Simulation summary

Al2MgH8 (space group P-3m1, #164), 2D sheet, N = 2 layers
functional: HSE06 hybrid DFT
computed Eg (direct): 6.166 eV

InBNP (space group P3m1, #156), (11-20) slab, 10.1 Å thick film
functional: HSE03
computed Eg (direct): 0.796 eV